DFT results

C6H18B3Cl6N3Si3 (space group R3c) was studied in HSE06+D3(BJ), where its theoretical electronic band gap equals 6.73 eV.

Si3GeC2 (space group Cmc2_1, #36) (+1% strain along [100], no Poisson relaxation) was studied in HSE06 hybrid DFT, where its theoretical electronic band gap equals 1.75 eV.

Within r2SCAN+D3(BJ), W3TaS8 (space group Imm2, #44) (external pressure of 3 GPa) is found to have a theoretical electronic band gap of 0.00 eV.

W2SSe2Te (space group P3m1, #156) ((0001)-plane biaxial strain: +1.6%) was studied in HSE06+D3, where its theoretical electronic band gap equals 0.78 eV.

Within RS-DDH, C6H4Br2S (space group P2_1/c, #14) is found to have a theoretical electronic band gap of 4.62 eV.

Within DFT-LDA, MoNb4Hf4 (space group I4/mmm, #139) (uniaxial strain ε = +2.4% along [100]) is found to have a theoretical electronic band gap of 0.00 eV.

Within r2SCAN meta-GGA, CuRh2Zr (space group I4/mmm, #139) is found to have a theoretical electronic band gap of 0.00 eV.

Within GW (G0W0 from r2SCAN), ScSb3Se4Te2 (space group Cm, #8) is found to have a theoretical electronic band gap of 1.00 eV.

Sr2NiAuAl4 (space group Amm2) was studied in PBEsol+DMFT, where its theoretical electronic band gap equals 0.00 eV.

Ni3Mo (space group Pmmn, #59) ((010)-plane biaxial strain: +2.4%) was studied in r2SCAN+rVV10, where its theoretical electronic band gap equals 0.00 eV.

CuYO3 (space group R-3c, #167) was studied in PBEsol+U, where its theoretical electronic band gap equals 0.00 eV.

As measured, unstrained SiC (hexagonal, P63mc) has a band gap of 3.26 eV. 87R-silicon carbide ((11-20)-plane biaxial strain: +2.4%) was studied in r2SCAN meta-GGA, where its theoretical electronic band gap equals 2.10 eV.

Within evGW0@r2SCAN, PNS2Cl6 (space group Immm, #71) is found to have a theoretical electronic band gap of 4.56 eV.

SnTiHfS6 (space group Cm, #8) was studied in rev-vdW-DF2, where its theoretical electronic band gap equals 0.46 eV.

Within HSE06 hybrid DFT, Au2CuPO4 (space group P1) (on the lattice of Au2CuAsO4) is found to have a theoretical electronic band gap of 1.55 eV.

Cr4ScC4 (space group I4/m, #87) (external pressure of 4 GPa) was studied in WC, where its theoretical electronic band gap equals 0.00 eV.